compound; symmetry; system; theory; remark; result; lab value
HgIn4P5; I-4; -; Meep, on r2SCAN+rVV10; -; "contrast of the mask's dense lines 92.5 %; mask's difference in best focus between two pitches 9.4 nm"; -
O3-NaVO2; -; -; HSE06; -; theoretical band gap 2.40 eV; -
NaLiMg2AlP3O12; Ibca; element: Li; a learned potential, harmonic, on a structure that the potential relaxed and DFT didn't; -; "lowest optical phonon at Γ (negative if imaginary) by a learned potential -76 cm⁻¹; highest phonon at Γ without the LO shift by a learned potential 1200 cm⁻¹; lowest phonon among the waves that double the cell (negative if imaginary) by a learned potential -79 cm⁻¹; most imaginary phonon (negative, or 0 if there is none) by a learned potential -79 cm⁻¹; top of the phonon spectrum by a learned potential 1218 cm⁻¹"; -
Ag2BiZn2AlTe2O12; I41/acd; (001) slab; r2SCAN; may be polar; surface energy 1.05 J/m²; -
kyanite (Al2SiO5); -; -; GW (G₀W₀@r2SCAN); -; theoretical band gap 9.33 eV; band gap = 9.4 eV (kyanite, 300 K, normal-incidence specular reflectance)
Sr2RhMoO6; I4/m; -; HSE06, on the structure from r2SCAN+U, of the electrons alone, at long wavelengths; -; "birefringence 0.045; refractive index 2.544"; -
ScHS; P42mc; -; HSE06; -; theoretical band gap 2.43 eV; -
RuBeGe; I4mm; temperature: 300; r2SCAN; without scattering by electrons; "lattice thermal conductivity in its best direction at 300 K by the Boltzmann equation in r2SCAN 23.33 W/(m K); mean lattice thermal conductivity with one isotope of each element at 300 K by the Boltzmann equation in r2SCAN 26.18 W/(m K); lattice thermal conductivity along a at 300 K by the Boltzmann equation in r2SCAN 23.33 W/(m K); lattice thermal conductivity along b at 300 K by the Boltzmann equation in r2SCAN 23.33 W/(m K); lattice thermal conductivity along c at 300 K by the Boltzmann equation in r2SCAN 20.91 W/(m K)"; -
Ca9In3O2; P-3m1; (0001) slab; r2SCAN; -; work function 3.66 eV; -
Mo2F; P-3m1; (01-14) slab; r2SCAN; perhaps lowered by a distortion; surface energy 0.37 J/m²; -
Ni(NO3)2; P21/c; -; r2SCAN+U; -; bulk modulus 41 GPa; -
HgGa2Se2; R-3m; -; r2SCAN+rVV10; -; "density 6.28 g/cm³; energy above competing phases 49 meV/atom; cohesive energy 2.93 eV/atom"; -
NaNbO2F2; P21; -; r2SCANh; -; formation energy -3.07 eV per atom; -
CdAu2SiS4; P-4; -; r2SCAN; -; volume 29.5 Å³ per atom; -
Cu3TaTe2Se2; Cmm2; temperature: 900, bands: hse06, carriers: electrons, doping: 19; AMSET without the carriers' screening of phonons (r2SCAN's bands fitted to HSE06's, with spin-orbit coupling); -; "Seebeck coefficient with 10¹⁹ electrons per cm³ at 900 K by AMSET -545 μV/K; peak power factor with electrons at 900 K by AMSET 22.9 μW/(cm K²); peak power factor with electrons at 900 K by AMSET along the best axis 23.3 μW/(cm K²); ratio of the best axis's peak power factor with electrons at 900 K by AMSET to the worst axis's at that doping 1.0; peak figure of merit with electrons at 900 K for an assumed lattice 1.45"; -
Rb2ZrTe3; P21/c; (100) slab; r2SCAN; -; surface energy 0.18 J/m²; -
NaLiBeF4; I-4; (110) slab; r2SCAN; perhaps lowered by a distortion; surface energy 0.46 J/m²; -
Na4ZnO3; Cc; -; HSE06; -; theoretical band gap 2.79 eV; -
Si16BC14N; P1; -; an optimally tuned hybrid (PBE-based); -; "tuned share of exact exchange at short range 23.9 %; spread of the Wannier function that it's tuned on 1.99 Å²"; -
ZnTa2O6; R3; -; r2SCANh; without LO-TO splitting; highest zone-center phonon 952 cm⁻¹; -
MgZr4C5; I4/m; -; r2SCAN; -; "density 5.72 g/cm³; energy above competing phases 272 meV/atom; cohesive energy 6.78 eV/atom; states at Fermi level 0.50 per eV per atom"; -
ScMoC2; P63/mmc; (10-13) surface; r2SCAN; -; surface energy 2.21 J/m²; -
Co3B; Cmcm; -; r2SCAN; -; bulk modulus 244 GPa; -
BONH2; P212121; -; HSE06+D3; -; volume 9.2 Å³ per atom; -